{"compound": "trigonal Hf2ZrS4Se2", "space_group": "P3m1", "method": "r²SCAN+rVV10", "calculated energy band gap [eV]": 0.9}